First-principles data

| crystal | symmetry | case | functional | remark | result |
|---|---|---|---|---|---|
| strontium telluride (SrTe2) | I4/mcm, No. 140 | - | r2SCAN meta-GGA | - | phonon thermal conductivity κph in the direction where it is highest, from the Boltzmann equation with r2SCAN at 300 K 1.78 W m-1 K-1; lattice thermal conductivity enhancement on isotopic purification at 300 K (r2SCAN) 1.0 % |
| strontium calcium tungsten oxide (Sr2CaWO6) | P2_1/c, No. 14 | - | r2SCAN meta-GGA | - | phonon thermal conductivity κph in the direction where it is highest, from the Boltzmann equation with r2SCAN at 300 K 2.95 W m-1 K-1 |
| molybdenum sulfide selenide (MoSeS) | P-3m1, No. 164 | - | r2SCAN+rVV10 | - | phonon thermal conductivity κph in the direction where it is highest, from the Boltzmann equation with r2SCAN at 300 K 65.37 W m-1 K-1 |
| Ge2ON2 | Cmc2_1, No. 36 | temperature: 300, grain: 20 | r2SCAN meta-GGA | - | phonon thermal conductivity κph in the direction where it is highest, from the Boltzmann equation with r2SCAN at 300 K 49.69 W m-1 K-1; isotope-pure κph at T = 300 K, averaged over directions (BTE, r2SCAN) 44.31 W m-1 K-1; r2SCAN BTE 4ph share of heat-carrying phonon scattering at T = 300 K 7.7 %; r2SCAN BTE mean free path Λ50 at 50% thermal conductivity accumulation at 300 K 224.0 nm; r2SCAN phonon thermal conductivity in the a direction at 300 K from Boltzmann transport theory 31.50 W m-1 K-1; κ_lat,b (300 K, BTE, r2SCAN) 45.32 W m-1 K-1 |
| ordered GaSb0.75P0.25 | I-42m, No. 121 | - | r2SCAN+rVV10 | - | phonon thermal conductivity κph in the direction where it is highest, from the Boltzmann equation with r2SCAN at 300 K 21.06 W m-1 K-1 |
| LiCaMgSiN3 | C2/m, No. 12 | - | r2SCAN meta-GGA | - | phonon thermal conductivity κph in the direction where it is highest, from the Boltzmann equation with r2SCAN at 300 K 6.23 W m-1 K-1 |
| HgGa2Se3 | Pmma | temperature: 300, grain: 20 | r2SCAN meta-GGA | - | phonon thermal conductivity κph in the direction where it is highest, from the Boltzmann equation with r2SCAN at 300 K 1.30 W m-1 K-1; isotope-pure κph at T = 300 K, averaged over directions (BTE, r2SCAN) 0.86 W m-1 K-1; r2SCAN BTE 4ph share of heat-carrying phonon scattering at T = 300 K 24.0 %; r2SCAN BTE mean free path Λ50 at 50% thermal conductivity accumulation at 300 K 4.9 nm; r2SCAN phonon thermal conductivity in the a direction at 300 K from Boltzmann transport theory 0.77 W m-1 K-1; κ_lat,b (300 K, BTE, r2SCAN) 1.30 W m-1 K-1 |
| sodium lutetium chloride (NaLuCl4) | Pbcn, No. 60 | - | r2SCAN meta-GGA | - | phonon thermal conductivity κph in the direction where it is highest, from the Boltzmann equation with r2SCAN at 300 K 0.83 W m-1 K-1 |
| chalcopyrite CdGeAs2 | I-42d | - | r2SCAN+rVV10 | - | phonon thermal conductivity κph in the direction where it is highest, from the Boltzmann equation with r2SCAN at 300 K 7.06 W m-1 K-1 |
| InVO4 | Cmcm | - | r2SCAN meta-GGA | - | phonon thermal conductivity κph in the direction where it is highest, from the Boltzmann equation with r2SCAN at 300 K 14.90 W m-1 K-1 |
| Sr3B2S6 | C2/c, No. 15 | - | r2SCAN meta-GGA | - | phonon thermal conductivity κph in the direction where it is highest, from the Boltzmann equation with r2SCAN at 300 K 1.99 W m-1 K-1 |
| AgGa3As2Te2 | P-4m2, No. 115 | - | r2SCAN+rVV10 | - | phonon thermal conductivity κph in the direction where it is highest, from the Boltzmann equation with r2SCAN at 300 K 3.17 W m-1 K-1 |
| Ag2CdSnTe4 | I-42m | - | r2SCAN+rVV10 | - | phonon thermal conductivity κph in the direction where it is highest, from the Boltzmann equation with r2SCAN at 300 K 1.00 W m-1 K-1 |
| Sr3SbBr3 | Pm-3m, No. 221 | - | r2SCAN+rVV10 | - | phonon thermal conductivity κph in the direction where it is highest, from the Boltzmann equation with r2SCAN at 300 K 1.99 W m-1 K-1 |
| Ga2SiS | I-42d | - | r2SCAN meta-GGA | - | phonon thermal conductivity κph in the direction where it is highest, from the Boltzmann equation with r2SCAN at 300 K 13.53 W m-1 K-1 |
| scandium gallium oxide (Sc3Ga5O12) | Pm, No. 6 | temperature: 300 | r2SCAN meta-GGA | - | phonon thermal conductivity κph in the direction where it is highest, from the Boltzmann equation with r2SCAN at 300 K 19.19 W m-1 K-1; isotope-pure κph at T = 300 K, averaged over directions (BTE, r2SCAN) 12.65 W m-1 K-1; r2SCAN BTE 4ph share of heat-carrying phonon scattering at T = 300 K 5.4 %; r2SCAN BTE mean free path Λ50 at 50% thermal conductivity accumulation at 300 K 55.9 nm; r2SCAN phonon thermal conductivity in the a direction at 300 K from Boltzmann transport theory 7.91 W m-1 K-1; κ_lat,b (300 K, BTE, r2SCAN) 19.19 W m-1 K-1 |
| lithium metagermanate (Li2GeO3) | C2/c, No. 15 | - | r2SCAN meta-GGA | - | phonon thermal conductivity κph in the direction where it is highest, from the Boltzmann equation with r2SCAN at 300 K 7.36 W m-1 K-1 |
| Al2GeSe | I-42d, No. 122 | - | r2SCAN meta-GGA | - | phonon thermal conductivity κph in the direction where it is highest, from the Boltzmann equation with r2SCAN at 300 K 23.03 W m-1 K-1 |
| scheelite-type zirconium germanate | - | - | r2SCAN meta-GGA | - | phonon thermal conductivity κph in the direction where it is highest, from the Boltzmann equation with r2SCAN at 300 K 15.15 W m-1 K-1 |
| hafnium tin oxide (Hf3SnO8) | P2, No. 3 | - | r2SCAN meta-GGA | - | phonon thermal conductivity κph in the direction where it is highest, from the Boltzmann equation with r2SCAN at 300 K 13.12 W m-1 K-1 |
| perovskite cadmium metastannate | - | - | r2SCAN meta-GGA | - | phonon thermal conductivity κph in the direction where it is highest, from the Boltzmann equation with r2SCAN at 300 K 4.40 W m-1 K-1 |
| magnesium zinc nitride (Mg8ZnN6) | P6_3/mcm, No. 193 | - | r2SCAN meta-GGA | - | phonon thermal conductivity κph in the direction where it is highest, from the Boltzmann equation with r2SCAN at 300 K 8.42 W m-1 K-1 |
| Zn2SiO4 | I-42d | - | r2SCAN meta-GGA | - | phonon thermal conductivity κph in the direction where it is highest, from the Boltzmann equation with r2SCAN at 300 K 11.18 W m-1 K-1 |
| sodium triniobate (NaNb3O8) | P2_1/c, No. 14 | - | r2SCAN meta-GGA | - | phonon thermal conductivity κph in the direction where it is highest, from the Boltzmann equation with r2SCAN at 300 K 4.09 W m-1 K-1 |
| yttrium tungsten nitride (YWN2) | P-1, No. 2 | temperature: 300, grain: 20 | r2SCAN+rVV10 | - | phonon thermal conductivity κph in the direction where it is highest, from the Boltzmann equation with r2SCAN at 300 K 17.40 W m-1 K-1; isotope-pure κph at T = 300 K, averaged over directions (BTE, r2SCAN) 15.07 W m-1 K-1; r2SCAN BTE 4ph share of heat-carrying phonon scattering at T = 300 K 3.3 %; r2SCAN BTE mean free path Λ50 at 50% thermal conductivity accumulation at 300 K 47.7 nm; r2SCAN phonon thermal conductivity in the a direction at 300 K from Boltzmann transport theory 17.36 W m-1 K-1; κ_lat,b (300 K, BTE, r2SCAN) 14.44 W m-1 K-1 |
| strontium indium selenide (SrIn2Se4) | Fddd, No. 70 | - | r2SCAN+rVV10 | - | phonon thermal conductivity κph in the direction where it is highest, from the Boltzmann equation with r2SCAN at 300 K 1.71 W m-1 K-1 |
| orthorhombic chromium orthovanadate | Cmcm, No. 63 | temperature: 300 | r2SCAN meta-GGA | without scattering by spins | phonon thermal conductivity κph in the direction where it is highest, from the Boltzmann equation with r2SCAN at 300 K 28.62 W m-1 K-1; isotope-pure κph at T = 300 K, averaged over directions (BTE, r2SCAN) 27.77 W m-1 K-1; r2SCAN phonon thermal conductivity in the a direction at 300 K from Boltzmann transport theory 28.62 W m-1 K-1; κ_lat,b (300 K, BTE, r2SCAN) 26.10 W m-1 K-1; lattice thermal conductivity along the c axis at 300 K (BTE, r2SCAN) 28.16 W m-1 K-1 |
| copper beryllium gallium selenide (CuBe2GaSe4) | I-42m, No. 121 | - | r2SCAN meta-GGA | - | phonon thermal conductivity κph in the direction where it is highest, from the Boltzmann equation with r2SCAN at 300 K 17.75 W m-1 K-1 |
| barium indium antimonide (BaIn2Sb4) | Pnma, No. 62 | - | r2SCAN meta-GGA | - | phonon thermal conductivity κph in the direction where it is highest, from the Boltzmann equation with r2SCAN at 300 K 1.32 W m-1 K-1 |
| LiGaSe2 | I-42d | - | r2SCAN meta-GGA | - | phonon thermal conductivity κph in the direction where it is highest, from the Boltzmann equation with r2SCAN at 300 K 13.46 W m-1 K-1 |
| Mg2ZnS3 | Cmc21 | temperature: 300, grain: 20 | r2SCAN meta-GGA | - | phonon thermal conductivity κph in the direction where it is highest, from the Boltzmann equation with r2SCAN at 300 K 16.20 W m-1 K-1; isotope-pure κph at T = 300 K, averaged over directions (BTE, r2SCAN) 15.07 W m-1 K-1; r2SCAN BTE 4ph share of heat-carrying phonon scattering at T = 300 K 9.5 %; r2SCAN BTE mean free path Λ50 at 50% thermal conductivity accumulation at 300 K 106.8 nm; r2SCAN phonon thermal conductivity in the a direction at 300 K from Boltzmann transport theory 13.18 W m-1 K-1; κ_lat,b (300 K, BTE, r2SCAN) 14.02 W m-1 K-1 |
| AgZn2InS4 | I-4 | temperature: 300 | r2SCAN meta-GGA | - | phonon thermal conductivity κph in the direction where it is highest, from the Boltzmann equation with r2SCAN at 300 K 4.12 W m-1 K-1; isotope-pure κph at T = 300 K, averaged over directions (BTE, r2SCAN) 3.87 W m-1 K-1; r2SCAN BTE 4ph share of heat-carrying phonon scattering at T = 300 K 28.3 %; r2SCAN BTE mean free path Λ50 at 50% thermal conductivity accumulation at 300 K 86.7 nm; r2SCAN phonon thermal conductivity in the a direction at 300 K from Boltzmann transport theory 4.12 W m-1 K-1; κ_lat,b (300 K, BTE, r2SCAN) 4.12 W m-1 K-1 |